PdSn4 (No. 68), ε_[100] = +1%, uniaxial
functional: WC
remark: doubtful
N(E) within ~0.2 eV of EF: 0.418 states/eV per atom

Ti2CoNi2Si4 (P-3m1)
functional: DFT (r2SCAN)
N(E) within ~0.2 eV of EF: 0.645 states/eV per atom
arithmetic mean of the Voigt and Reuss shear moduli: 53.85 GPa
Young's modulus (Voigt–Reuss–Hill average): 145.9 GPa
C11: 262.5 GPa
C12: 131.2 GPa
C13: 123.4 GPa

Fe4Ir (I4/m), +2.4% biaxial strain in the (100) plane, other dimensions held
functional: DFT-PBEsol
N(E) within ~0.2 eV of EF: 0.886 states/eV per atom
spin polarization ratio near the Fermi energy: 11.61 %
largest on-site spin moment: 2.559 Bohr magnetons
mean in-plane stress σ∥ (positive = tensile): 9.994 GPa

TaTe2 (R-3m)
functional: HSE12
N(E) within ~0.2 eV of EF: 0.482 states/eV per atom

Mg2Cu (No. 225)
functional: AM05
N(E) within ~0.2 eV of EF: 0.459 states/eV per atom
Fermi-surface average of vF: 9.712 10⁵ m/s

Fe2Ni (No. 71)
functional: DFT-PBEsol
N(E) within ~0.2 eV of EF: 0.820 states/eV per atom
Fermi-surface average of vF: 3.117 10⁵ m/s
spin polarization ratio near the Fermi energy: -51.40 %
arithmetic mean of the Voigt and Reuss shear moduli: 70.93 GPa
Young's modulus (Voigt–Reuss–Hill average): 190.5 GPa
largest on-site spin moment: 2.571 Bohr magnetons

LaFe2Ge (No. 194)
functional: AM05
N(E) within ~0.2 eV of EF: 0.678 states/eV per atom
spin polarization ratio near the Fermi energy: 3.04 %
largest on-site spin moment: 1.368 Bohr magnetons

HfTaGe (No. 129), under an applied pressure of 7.5 GPa
functional: LAK
N(E) within ~0.2 eV of EF: 0.310 states/eV per atom